BEEF-vdW predicts that a neutral P-on-Al antisite in In3AlN2P2 (Pmm2) (32-atom cell, from the pure elements) (remark: doubtful: it includes the strain energy of another functional's geometry) has a formation energy of 1.6 eV.
MACE-MPA-0 (machine-learned potential) gives the (1 0 0) surface plane of niobium tetratelluride (P4/mcc) (6.5 Å film) a surface energy γ of 0.1 J/m2.
r2SCAN predicts that a neutral Zn vacancy in La3Zn2Sn2 (Immm) (35-atom cell) has a mean outward NN displacement Δr around the defect of -0.030 Å and a maximum displacement of a host atom from its unrelaxed position of 0.132 Å.
vdW-DF-cx predicts that MgCu2Se2 (R-3m) (remark: doubtful: it includes the strain energy of another functional's geometry) has an E<sub>form</sub> of -0.5 eV atom⁻¹.
SOGGA gives the (1 1 1) surface plane of WIr<sub>3</sub> (Pm-3m) (4.5 Å film) a surface energy γ of 2.9 J/m2.
r²SCAN+D3(BJ)-ATM predicts that a neutral N vacancy (site 1 of 5) in InGa5N5As (Cm) (36-atom cell, from the pure elements) has a formation energy of 2.0 eV.
HSE06 gives neutral Zn<sub>Be</sub> (site 3 of 5) in ordered BeZnS<sub>1.6</sub>Te<sub>0.4</sub> (Cm) (40-atom cell) a mean outward NN displacement Δr around the defect of 0.158 Å and a maximum displacement of a host atom from its unrelaxed position of 0.167 Å.
r²SCAN-L predicts that Ca<sub>Sr</sub> in ordered Sr<sub>2</sub>Sb<sub>0.5</sub>As<sub>0.5</sub> (P4/mmm) (1 in 16) has a density of states N(E) averaged over approximately E<sub>F</sub> ± 0.4 eV of 0.499 states/eV per atom.
HSE06 predicts that Al substituting for Zn in BeZnS2 (Pna21) (1 in 8) has a theoretical largest E<sub>g</sub> near the Fermi energy of 3.964 eV and a theoretical ε(lowest unoccupied) − ε(highest occupied) of 0.000 eV.
HSE06 predicts that a 2D slab of CdSn<sub>7</sub>O<sub>8</sub> (Pmm2) (1 layer) (remark: doubtful: it includes the strain energy of another functional's geometry) has an E<sub>form</sub> of -1.1 eV atom⁻¹.
HSE06 predicts that Cl substituting for F in MgVF6 (R-3) (1 in 24) has a net spin magnetisation per cell of 4 μB and a maximum site-projected spin moment of 0.835 μB.
r2SCAN predicts that Pb<sub>Cu</sub> in stannite Cu<sub>2</sub>HgSiTe<sub>4</sub> (1 in 10) has a cell length a of 6.266 Å, a lattice parameter c of 11.86 Å, a mean dopant-site bond length (CN = 4) of 3.086 Å and a relative variation of the volume per atom of 3.940 %.
HISS gives nitrogen at the oxygen position (N_{O}) in ClLuO4Sb2 (P4/mmm, #123) (1 out of 16) a theoretical largest E<sub>g</sub> near the Fermi energy of 1.579 eV, a net spin magnetisation per cell of 1 μB and a maximum site-projected spin moment of 0.367 μB.
PBEsol gives neutral C<sub>i</sub> in Nb<sub>3</sub>W<sub>5</sub> (Im-3m) (32-atom cell) a density of states N(E) averaged over approximately E<sub>F</sub> ± 0.4 eV of 0.495 states/eV per atom.
HSE06 predicts that Se<sub>As</sub> (site 1 of 4) in GaAl<sub>4</sub>NAs<sub>4</sub> (Cm) (1 in 20) (remark: doubtful: it includes the strain energy of another functional's geometry) has a ΔE<sub>sub</sub> of 0.1 eV.
PBEsol predicts that neutral Te<sub>Ge</sub> in Ag<sub>2</sub>GeTe<sub>3</sub> (Cm) (30-atom cell) has a mean outward NN displacement Δr around the defect of 0.250 Å and a maximum displacement of a host atom from its unrelaxed position of 0.502 Å.
HSE06 gives the (1 0 0) surface plane of TaCu (P4/nmm) (11.1 Å film) a theoretical bandgap of 0.0 eV.
r2SCAN predicts that BaCu<sub>2</sub>InSeS<sub>3</sub> (Cm) has a density of states N(E) averaged over approximately E<sub>F</sub> ± 0.4 eV of 0.339 states/eV per atom and a mixing energy relative to BaCu<sub>2</sub>InS<sub>4</sub> and BaCu<sub>2</sub>InSe<sub>4</sub> in the I-42m structure of 5.020 meV atom⁻¹.
HSE06 predicts that neutral B<sub>Rh</sub> (14-fold site) in Mg<sub>2</sub>Rh<sub>5</sub>CoB<sub>2</sub> (P4/mbm) (40-atom cell, from the pure elements) (remark: doubtful: it includes the strain energy of another functional's geometry) has a formation energy of 3.0 eV.
PET-OMAD-S (machine-learned potential) gives neutral Se<sub>i</sub> in Ti<sub>4</sub>C<sub>2</sub>AsSe (P-6m2) (32-atom cell, from the pure elements) a formation energy of 4.9 eV.
PBEsol gives the (11-20) surface plane of AlBAs<sub>2</sub> (R3m) (7.3 Å film) an E<sub>vac</sub> − E<sub>CBM</sub> of 4.5 eV.
r²SCAN+rVV10 gives the (1 0 0) surface plane of Co<sub>2</sub>Ge<sub>3</sub>O<sub>8</sub> (C2/m) (4.8 Å film) an E<sub>vac</sub> − E<sub>CBM</sub> of 3.6 eV.
MACE-MPA-0 (machine-learned potential) gives La4Al3O10 (I4/mmm) a compression modulus of 169 GPa.
r2SCAN gives Al<sub>5</sub>As<sub>4</sub>Bi (I-4) a theoretical bandgap of 1.6 eV.
HSEsol gives the (0 1 0) surface plane of ordered InGa<sub>0.5</sub>Al<sub>0.5</sub>Se<sub>3</sub> (C2/c) (8.2 Å film) an E<sub>vac</sub> − E<sub>CBM</sub> of 5.0 eV.
PBEsol+D3(BJ) predicts that the (0 0 1) surface plane of NaCl-type potassium bromide (19.7 Å film) has a surface energy γ of 0.3 J/m2.
r2SCAN predicts that Ge<sub>Al</sub> in TaIrCoAl (R3m) (1 in 8) has a cell length a of 4.331 Å, a lattice parameter c of 10.60 Å, a mean dopant-site bond length (CN = 8) of 2.663 Å and a relative variation of the volume per atom of 0.199 %.
PBEsol+D3 gives the (11-20) surface plane of lutetium oxyselenide (P-3m1) (3.7 Å film) (remark: doubtful: it includes the strain energy of another functional's geometry) a surface energy γ of 1.4 J/m2.
PBEsol predicts that the (11-20) surface plane of ordered Hf<sub>1.5</sub>Zr<sub>0.5</sub>BiP (P3m1) (9.5 Å film) has a work function of 4.1 eV.
r2SCAN predicts that S substituting for P (site 1 of 3) in Al2B6N5P3 (P3m1) (16.7% S) has a theoretical ε(lowest unoccupied) − ε(highest occupied) of 0.000 eV.
r2SCAN predicts that neutral V<sub>Al</sub> (site 2 of 2) in Al<sub>4</sub>TiGeO<sub>10</sub> (Amm2) (48-atom cell) has a net spin magnetisation per cell of 3 μB and a maximum site-projected spin moment of 0.701 μB.
PBEsol gives the (010) surface of KNa2P (Pmmn) (16.0 Å film) a theoretical bandgap of 0.4 eV.